First-principles data

GaAlN2 in P3m1, P3m1 order with 38% unlike pairs
functional: PBEsol
ΔH$_{f}$: -1.07 eV/atom